Simulation summary

Task: estimate the PBEsol result for a (10-10)-oriented surface of Al4Co2NiRh (#166) (4.7 Å film) (remark: doubtful).
Answer: net magnetization 0.01 μB/atom

Q: What does HSE06 give for a (1 0 1)-oriented surface of GaMnSi (#139) (8.7 Å film)?
A: The net magnetization is 0.57 μB/atom.

Q: What does r²SCAN give for a (1 0 0)-oriented surface of FeNi4Pd (#12) (15.1 Å film)?
A: The net magnetization is 1.08 μB/atom.

Task: estimate the AM05 result for Co2Rh (#129).
Answer: net magnetization 1.10 μB/atom

Q: What does HSE03 give for Ge2Rh2U (#129) (remark: not the ground state)?
A: The net magnetization is 0.49 μB/atom.

Q: What does HSE06 give for the (010) surface of TlFeBr3 (Pnma) (3.8 Å film)?
A: The net magnetization is 0.80 μB/atom.

Task: estimate the r²SCAN result for a (100) surface slab of FePt8 (about 8 Å thick ({110} on the underlying cubic axes), with Ag for the outermost Pt).
Answer: net magnetization 0.50 μB/atom

Q: What does rVV10 give for a sheet of Li2UBr6 (P-31c) (2 layers) (remark: not the ground state)?
A: The net magnetization is 0.22 μB/atom.

Task: estimate the PBEsol+SOC result for a (1 0 0)-oriented surface of NpPd2Si2 (#139) (6.0 Å film) (remark: not the ground state).
Answer: net magnetization 0.75 μB/atom

Task: estimate the r2SCAN+rVV10 result for Co2ScSn (#123).
Answer: net magnetization 0.25 μB/atom
In the lab, Co2ScSn (Fm-3m) shows a saturation moment per atom of 0.255 μB (at 4.2 or 5 K).

Task: estimate the HISS result for a (11-20)-oriented surface of AlCoCu6 (#166) (8.0 Å film).
Answer: net magnetization 0.24 μB/atom

Q: What does PBEsol give for a (1 0 0)-oriented surface of AgFe2Pd8 (#12) (6.6 Å film)?
A: The net magnetization is 0.84 μB/atom.

Q: What does PBEsol+SOC give for a (10-10)-oriented surface of CrIr5 (#189) (4.1 Å film)?
A: The net magnetization is 0.31 μB/atom.

Q: What does PBEsol give for Cu2Ni3Pd3Pt4 (#139) (remark: doubtful)?
A: The net magnetization is 0.28 μB/atom.

Q: What does r²SCAN give for a (0 1 0)-oriented surface of CCoFeGe2La2 (#8) (4.0 Å film) (remark: doubtful)?
A: The net magnetization is 0.14 μB/atom.

Task: estimate the HISS result for a (11-20)-oriented surface of Br6CsMnSc (#149) (10.2 Å film).
Answer: net magnetization 0.56 μB/atom